DFT results

Task: estimate the DFT-r2SCAN result for hexagonal Na6WP4 (space group P63mc) (600 K).
Answer: median mean free path of heat carriers 14 nm, thermal-conductivity-weighted median phonon group velocity 2.3 km s⁻¹ and median lifetime of the phonons responsible for heat conduction 5.3 ps